{"formula": "Zn3GaFeO6", "sg": "R3m", "case": "on the lattice of Zn3InFeO6", "xc": "EV93", "total magnetic moment per atom [μB per atom]": 0.25}
{"formula": "VHf₂SeS₅", "sg": "Cm", "xc": "r2SCAN+rVV10", "total magnetic moment per atom [μB per atom]": 0.11}
{"formula": "ordered Ba₀.₅Sr₀.₅Co₂O₄", "sg": "P3̄", "xc": "HSE06", "total magnetic moment per atom [μB per atom]": 0.29}
{"formula": "YCo₂Mg₃", "sg": "P6/mmm", "xc": "HSE03", "total magnetic moment per atom [μB per atom]": 0.56}
{"formula": "ZrMo3S5Te3", "sg": "P3m1", "xc": "r2SCAN+D3(BJ)", "total magnetic moment per atom [μB per atom]": 0.07}
{"formula": "PbMnC₂O₆", "sg": "R3̄m", "xc": "optB88-vdW", "total magnetic moment per atom [μB per atom]": 0.50}
{"formula": "ordered FeIr₂In₀.₇₅Ga₀.₂₅", "sg": "Pm3̄m", "xc": "PBEsol", "total magnetic moment per atom [μB per atom]": 1.07}
{"formula": "Heusler VCo₂Sn", "xc": "PBEsol+SOC", "total magnetic moment per atom [μB per atom]": 0.73, "measured": "saturation moment per atom 0.3 μB (L2_1)"}